CoNi2Cu2Al5 (P4mm) / HSE06 hybrid DFT (remark: doubtful) / electron spin polarization in an energy window around E$_{F}$ -2.99 %
Rh2PdSi2 (P4/mbm) / N12 / density of states within about 0.2 eV of the Fermi energy 0.394 states/eV per atom
alpha-P3N5 (C2/c), As substituting for N (site 2 of 3), 1 in 20 / r2SCAN+D3(BJ)-ATM / ΔE$_{sub}$ 3.54 eV
Cu4Zn3Al2 (P-3m1), (10-10) surface, 10.8 Å film / r2SCAN+rVV10 (remark: doubtful: it includes the strain energy of another functional's geometry) / γ$_{surf}$ 1.61 J m⁻²